Simulation summary

Compound  Case  Method  Remark  Result
Si(100)-(2×1) with two Cl per dimer, one on each dimer atom  reaction HfCl4 → HfCl4 (which only trades Cl with the surface, and is left with no bond to it), in-plane cell area 1.18 nm²  ωB97M-V//r2SCAN+rVV10  not checked against measurements; a product has no bond to the surface, and might desorb  reaction energy (from the separated reactants to the adsorbed products) -0.37 eV
a-SiO$_2$ with a surface OH coverage of 4.1 per nm²  reaction O-H* + HfCp2Me2 → O-Hf(C5H5)2Me* + CH4 (HfCp2Me2 = bis(cyclopentadienyl)dimethylhafnium), in-plane cell area 1.45 nm²  ωB97M-V//r2SCAN+rVV10  not checked against measurements; one patch of a glass that a learned potential made; the slab has a lower form  reaction energy (from the separated reactants to the adsorbed products) -2.77 eV; reaction energy (from the separated reactants to the separated products) -2.59 eV; desorption energy of the gaseous product 0.18 eV
dissociation of adsorbed CH$_2$NH into adsorbed CHNH and H on Mo(321)  -  rev-vdW-DF2  not checked against measurements  reaction energy (each species adsorbed separately) -0.46 eV
bare Ru(0001) surface  reaction Ru(EtCp)2 → Ru(EtCp)* + EtCp* (Ru(EtCp)2 = bis(ethylcyclopentadienyl)ruthenium), in-plane cell area 1.01 nm²  optB88-vdW//r2SCAN+rVV10  not checked against measurements  reaction energy (from the separated reactants to the adsorbed products) -3.44 eV
non-crystalline Al$_2$SiO$_5$  reaction Si-O + NH3 → Si-NH2 + H-O of one molecule with one Si-O bond, arithmetic mean across 3 typical bonds  PBE0-D3(BJ) on r2SCAN+rVV10 geometries  the same calculation in r2SCAN+rVV10 missed its lab check on reaction energies; a learned potential made the glass; the search is unsure in glasses with a metal; at some sites the attacked bond doesn't fully break  reaction energy (from the free gas and the empty glass, negative if favourable) 1.12 eV
loss of a C atom from CHC* to the Ir(211) surface, leaving CH* + C*  -  RPBE//rev-vdW-DF2  not checked against measurements  reaction energy (each species adsorbed separately) 0.15 eV
amorphous Si$_3$N$_4$ with surface densities of 4.3 NH$_2$ and 4.3 NH per nm²  reaction [C2H3O2]* + Mo(NMe2)4 → NMe2* + [C2H3O2]Mo(NMe2)3 (Mo(NMe2)4 = tetrakis(dimethylamido)molybdenum) at a full inhibitor layer of acetic acid (bound by AcOH + NH2* → C2H3O2* + NH3; 4.3 per nm²), less one molecule per cell,, in-plane cell area 1.16 nm²  optB88-vdW//r2SCAN+rVV10  not checked against measurements; its edge-sharing tetrahedra may be unusually reactive; one patch of a glass that a learned potential made; the slab has a lower form  reaction energy (from the separated reactants to the adsorbed products) -1.43 eV; reaction energy (from the separated reactants to the separated products) -0.41 eV
H–N bond cleavage in adsorbed NH, leaving H* and N*, on Mo$_3$Si(110) with Si termination  -  rev-vdW-DF2  not checked against measurements  reaction energy (each species adsorbed separately) 0.76 eV
dissociation of adsorbed CH$_3$CHO into adsorbed CH$_3$CO and H on W(110)  -  rev-vdW-DF2  not checked against measurements  reaction energy (each species adsorbed separately) -0.69 eV
reaction HI* + O* → OH* + I* on Ni/Si-terminated NiSi(010) (axes b < a < c)  -  RPBE//rev-vdW-DF2  not checked against measurements  reaction energy (each species adsorbed separately) -1.11 eV
MoO$_2$(NH$_3$)Cl$_2$(ad) → MoO$_2$(HCl)(NH$_2$)Cl(ad) step on the Mo/N termination of β-Mo$_2$N(001)  -  optB88-vdW//rev-vdW-DF2  this method puts whole depositions too far uphill  reaction energy (each species adsorbed separately) 1.26 eV
splitting of CHOH* into CH* + OH* on the mixed silicon/titanium-terminated Ti$_5$Si$_3$(0001) surface  -  r2SCAN+rVV10//rev-vdW-DF2  not checked against measurements; run without spin, with rev-vdW-DF2's change with spin added; the program warned about an electronic state  reaction energy (each species adsorbed separately) -2.54 eV